First-principles data

1. Co2MnSe6 (C2/m): HISS (remark: doubtful: the cells may be in different spin or electronic states, so their differences needn't come from the stated change) magnetization M 0.21 μB per atom
2. PtFe2Ta (I-4m2): PBEsol K_0 236 GPa
3. MgZnS2 (Pnma), (010) surface, 9.1 Å film: r²SCAN+D3(BJ)-ATM EA 3.17 eV
4. Hf2Ti2Al3 (Cmmm): PBEsol+DMFT max. long-lived d moment (PM state) 0.203 μB, largest unscreened (instantaneous) d-shell local moment 1.634 μB, m*/m_band 1.147
5. FeSr2O3Br (P4/nmm), two-dimensional structure, 1 layer: LDA theoretical E_g 0.00 eV
6. Cu14Au19Pt2 (P1), close pair: PET-OMat-S (machine-learned potential) pair interaction energy E_int (negative values indicate attraction) -0.026 eV
7. ZnPd4Ca2Ge3 (P-4m2), Pd-site In (site 1 of 3), 1 in 16: r²SCAN a-axis lattice constant 4.261 angstrom, lattice parameter c 10.40 angstrom, mean dopant–neighbour distance over the 4 closest atoms 2.696 angstrom, relative change in mean atomic volume 1.006 %
8. Cd2KCsP2 (P-3m1), (11-20)-oriented surface, 4.4 Å film: HSE06 average nearest-neighbor distance ⟨d_NN⟩ 2.692 angstrom, film thickness measured between the outermost atomic centers 6.921 angstrom, min. internuclear distance 2.417 angstrom
9. SnInY (P3m1), (11-20)-oriented surface, 4.6 Å film: PBEsol surface energy per unit area 0.77 J/m²
10. InGaAl2N4 (P3m1), neutral In vacancy (site 2 of 2), 48-atom cell, from the pure elements: MACE-MPA-0 (machine-learned potential) defect formation enthalpy ΔH_f 4.67 eV
11. Al6Ni3PtCo2, (100)-oriented film, about 12 Å thick ({102} on the underlying tetragonal axes), with Ir for the outermost Co: PBEsol magnetization M 0.04 μB per atom
12. α-Si3N4 (P31c), Mn substituting for Si (site 1 of 2), 1 in 24: HSE06 a-axis lattice constant 7.768 angstrom, lattice parameter c 5.630 angstrom, mean dopant–neighbour distance over the 4 closest atoms 1.848 angstrom, relative change in mean atomic volume 0.750 %